Calculated properties

At the G0W0 with spin-orbit coupling level, Lu2O2Se [#164] shows a computed band gap Eg of 3.5 eV.
According to DD-RSH-CAM with spin-orbit coupling, La3ScSe6 [R-3] has a computed minimum direct energy gap less the fundamental gap with the dielectric-dependent range-separated hybrid DD-RSH-CAM of 0.13 eV.
According to r²SCAN+rVV10, a (20-21)-oriented surface of Cd2Rb2Si2O7 [#162] has a surface energy σ of 0.8 J/m^2.
According to Boltzmann transport at a constant relaxation time (r²SCAN's bands fitted to HSE06's, with spin-orbit coupling), BiGa2S4 (bismuth gallium sulfide) [#126] (temperature: 600, bands: hse06, doping: 19) has an n-type Seebeck coefficient S (10¹⁹ cm⁻³, 600 K, CRTA) of -497 uV/K, a conductivity mass of electrons (n = 10¹⁹ cm⁻³, T = 600 K) of 4.87 m0, a complexity factor at 600 K under 10¹⁹ cm⁻³ electron doping of 0.3, a peak thermoelectric power factor (PF) for electrons at 600 K with a constant relaxation time of 10 fs of 6.4 μW/(cm K²), an n-type PF_max (best axis, 600 K, τ = 10 fs) of 7.4 μW/(cm K²) and a best-to-worst-axis S²σ ratio at 600 K, at the electron concentration that maximises the best-axis S²σ of 1.2.
At the the Boltzmann equation for a metal (r²SCAN, scaled by Ziman's formula, with PBEsol's spin-orbit correction) level, Ti3Os2Zn intermetallic [#123] shows a phonon contribution to the resistivity at 77 K from Ziman's formula with the r2SCAN functional and any spin-orbit coupling (SOC) correction of 1.91 μΩ-cm.
According to r²SCAN+rVV10, Cd2CaSe2S [#36] has a ΔHf of -1.2 eV/atom.
At the Boltzmann equation in r²SCAN level, Pd6Ag3Te (palladium silver telluride) [#12] (temperature: 300) (remark: without scattering by electrons; metallic, and in good metals electrons carry most of the heat; the lattice part leaves out scattering by electrons, so may be too high) shows a lattice thermal conductivity (κxx + κyy + κzz)/3 at 300 K in r2SCAN of 1.36 W m⁻¹ K⁻¹, a 300 K lattice thermal conductivity (LTC) in the lowest-κ direction from r2SCAN Boltzmann transport calculations of 1.16 W m⁻¹ K⁻¹ and an anisotropy factor κ_lat(max)/κ_lat(min) at T = 300 K from the BTE with the r2SCAN meta-GGA of 1.39.
According to DFT-r2SCAN, a (010)-oriented surface of Sr3ZnIn intermetallic [#63] has a work function of 2.6 eV.
According to DFT-r2SCAN, Sr4RhPt intermetallic [#15] has a spin polarization P of the electric current (P < 0 for minority spin) of 0.00 %, a minimum directional plasma frequency of 1.78 eV, a largest plasma energy ħω_p along any direction of 2.87 eV, a ρ0λ of 38.6 10⁻¹⁶ Ω m², a ρλ along the best axis of 25.6 10⁻¹⁶ Ω m² and a ρ0λ along the worst transport axis of 59.7 10⁻¹⁶ Ω m².
According to r²SCAN+rVV10, Ga2V4O9 (gallium vanadium oxide) [#165] has a G-modulus of 96 GPa and a Young's modulus of 253 GPa.
According to DD-r²SCANH, sphene (TiCaSiO5) [#15] has a computed band gap Eg of 5.7 eV.
According to DFT-r2SCAN, Cd2Ga2O5 (cadmium gallium oxide) [#160] has a volume per atom of 13 A^3/atom.
According to r²SCAN+rVV10, Zn3BeTe4 [I-42m] (temperature: 300) has a lattice thermal conductivity along the most conductive direction at 300 K (BTE, r2SCAN) of 16.10 W m⁻¹ K⁻¹, an average lattice thermal conductivity κL at 300 K without isotope scattering (Boltzmann transport equation, r2SCAN) of 16.44 W m⁻¹ K⁻¹, a four-phonon scattering fraction for heat-carrying modes at 300 K from the Boltzmann transport equation with r2SCAN of 14.6 %, a Λ50 at 300 K (phonon BTE, r2SCAN) of 341.9 nm, a κph,a (300 K, r2SCAN BTE) of 16.10 W m⁻¹ K⁻¹ and a lattice thermal cond. κ_latt ∥ b (T = 300 K, r2SCAN, Boltzmann eq.) of 16.10 W m⁻¹ K⁻¹.
According to r²SCANh, Cs2Mg3Te4 (cesium magnesium telluride) [#72] has a static dielectric constant ε0 of 8.
According to r²SCAN, from the Fermi surface, Mo3Cr intermetallic [#225] has an average plasma frequency of 5.43 eV.
According to r²SCAN+rVV10, Mg3TeO6 [#148] (remark: without LO-TO splitting) has a maximum zone-center phonon frequency (no LO-TO splitting) of 792 cm-1.
At the r²SCAN+rVV10 level, SnTl2As2Se6 [#147] shows a ρ_calc of 6.14 g/cm³, an energy above the lowest-energy combination of other phases of -13 meV atom⁻¹ and an E_coh per atom of 3.10 eV/atom.
According to DFT-HSE06, NbO5As [#85] has a lattice thermal conductivity κa at 300 K (Boltzmann transport, HSE06 hybrid functional) of 9.80 W m⁻¹ K⁻¹, a lattice thermal conductivity along the b axis at 300 K from the Boltzmann transport equation with HSE06 of 9.80 W m⁻¹ K⁻¹, a κL along c at 300 K (HSE06, phonon BTE) of 4.45 W m⁻¹ K⁻¹, a Λ at κ_cum/κL = 0.5 (HSE06 phonon BTE, 300 K) of 29.9 nm, a directionally averaged lattice thermal conductivity κL of the isotopically pure crystal at 300 K from the HSE06 phonon BTE of 8.03 W m⁻¹ K⁻¹ and a HSE06-BTE ratio of four-phonon to total scattering for heat-conducting modes at T = 300 K of 8.1 %.
At the Boltzmann equation in r²SCAN level, LuTaO4 (lutetium tantalum oxide) [#13] shows a coherence fraction κC/(κP + κC) at 300 K from r2SCAN BTE calculations of 7.14 %, an anisotropy factor κ_lat(max)/κ_lat(min) at T = 300 K from the BTE with the r2SCAN meta-GGA of 2.03, a lowest directional κL at 300 K (r2SCAN) of 2.97 W m⁻¹ K⁻¹, a mean relative spectral width of the phonon modes at 300 K from Boltzmann transport theory at the r²SCAN level of 2.28 % and an average lattice thermal conductivity at 300 K from the Boltzmann transport equation with r2SCAN of 4.77 W m⁻¹ K⁻¹.
According to r²SCAN+rVV10, BiSb3Se6 [#11] has a total magnetic moment per atom of 0.0 μB/atom.
According to r²SCAN+rVV10, wurtz-stannite HgAg2GeS4 [#31] has a total magnetic moment per atom of 0.0 μB/atom.
At the DFT-r2SCAN level, Pb2OSe [#59] shows a volume per atom of 26 A^3/atom.
According to isotropic Eliashberg theory in PBEsol, NbCuSi (niobium copper silicide) [#129] has a superconducting critical temperature Tc from the isotropic Eliashberg equations of 0.0 K.
According to r²SCAN+rVV10, ScTaGe (scandium tantalum germanide) [#129] has an ωp,mid/ωp,max (principal values) of 1, a flat-surface absorptance averaged over the solar spectrum of 48 %, a visible light transmittance of a film 10 nm thick of 23 %, a localized surface plasmon resonance quality factor −ε1/ε2 at 633 nm of 0.00, a reflectance (633 nm) of 53 % and a reflectance difference between polarizations at 633 nm of 6 points.
According to r²SCAN+rVV10, Mg2ZnP2 [P3m1] has a volume per atom of 18 A^3/atom.
At the DFT-r2SCAN level, α-MoTe2 shows a computed Kane parameter Ep for the transition across the lowest direct bandgap of 1.40 eV.
According to Boltzmann equation in the hybrid HSE06, with La's mass set to 300, La2SnSe (lanthanum tin selenide) [#141] (temperature: 300, mass of: La, mass: 300.0) (remark: without scattering by electrons; metallic, and in good metals electrons carry most of the heat; the lattice part leaves out scattering by electrons, so may be too high) has an average lattice thermal conductivity at 300 K from the Boltzmann transport equation (HSE06, mass of one element changed) of 5.47 W m⁻¹ K⁻¹, a κL along the highest-κL direction with one element's mass modified (BTE, HSE06, 300 K) of 5.75 W m⁻¹ K⁻¹, a smallest eigenvalue of κ_lat (HSE06, phonon BTE, T = 300 K, one element's mass altered) of 4.89 W m⁻¹ K⁻¹, a κph along the most conductive direction divided by κph along the least conductive at 300 K (Peierls–Boltzmann equation, HSE06, one element's mass artificially changed) of 1.18, an average isotopically pure lattice thermal conductivity at 300 K (BTE, HSE06, atomic mass of one element changed) of 5.49 W m⁻¹ K⁻¹ and an a-axis phonon thermal conductivity κph at T = 300 K from HSE06 Boltzmann transport with one element's mass artificially changed of 5.75 W m⁻¹ K⁻¹.
At the DFT-r2SCAN level, Nb2Mn3Al [P63/mmc] shows a ΔHf of -0.2 eV/atom.
At the r²SCAN+rVV10 level, CsDyCdTe3 (cesium dysprosium cadmium telluride) [#63] shows a κph,a (300 K, r2SCAN BTE) of 1.59 W m⁻¹ K⁻¹, a lattice thermal cond. κ_latt ∥ b (T = 300 K, r2SCAN, Boltzmann eq.) of 0.46 W m⁻¹ K⁻¹, a κL,c(300 K) from DFT (r2SCAN) + phonon BTE of 1.14 W m⁻¹ K⁻¹, a Λ50 at 300 K (phonon BTE, r2SCAN) of 15.8 nm, an average lattice thermal conductivity κL at 300 K without isotope scattering (Boltzmann transport equation, r2SCAN) of 1.07 W m⁻¹ K⁻¹ and a four-phonon scattering fraction for heat-carrying modes at 300 K from the Boltzmann transport equation with r2SCAN of 12.4 %.
According to DFT-r2SCAN, a (130)-oriented surface of Ho2HgPb3 intermetallic [#65] has a work function of 4.1 eV.
According to DFT-r2SCAN, La3Ti2N6 [I4/mmm] has a volume per atom of 15 A^3/atom.
According to DFT-r2SCAN, BaVS3 (barium vanadium sulfide) [#36] has a ΔHf of -1.7 eV/atom.